Calculated properties

aminated monoclinic HfO2(001), with 3.8 bridging NH2 and 3.8 bridging OH per nm², O atom (bonded to N and 2 Hf of the surface) of reacted atomic O (turned into H2NO (with NH2 from the slab, on Hf)), coverage 0.95 per nm²
functional: r2SCAN ΔSCF on r2SCAN+rVV10 geometries
remark: not checked against measurements; the surface is metastable, as it has a lower form; other products may be lower
core-level O 1s binding-energy shift (relative to O bonded to 2 H in gaseous H2O): -3.59 eV
initial-state part of the O 1s shift (relative to O bonded to 2 H in gaseous H2O): -0.05 eV
final-state (screening) part of the O 1s shift (relative to O bonded to 2 H in gaseous H2O): -3.54 eV

hydroxyl-covered hexagonal La2O3(0001) bearing 10.0 OH groups per square nanometer, surface O atom (bonded to 2 H and 2 La; donating 2 H bonds to O; 0.3 Å above the adsorbate-free surface's top heavy atom) beside reacted HCl (split into Cl (on La) and H (on O)), coverage 0.83 per nm²
functional: PBEsol ΔSCF on r2SCAN+rVV10 geometries
remark: its lab check passed, but had no case like this; one of several forms of this termination; the surface is metastable, as it has a lower form; the substrate's O line converged slowly; other products may be lower; a little less sure, as it converged slowly
core-level O 1s binding-energy shift (relative to the substrate's own line): 3.72 eV